DFT results

Formula; Space group; System; Theory; Remark; Result
V₃PdCu; I4mm; neutral Cu monovacancy, 25-atom cell, μi = μi(pure element); DFT-HSE06; doubtful: it includes the strain energy of another functional's geometry; formation enthalpy 1.27 eV
CdZn₃S₃Se(0 1 0) slab; Cm; t_film = 3.9 Å; DFT (LDA); -; ionization potential (IP) 6.44 eV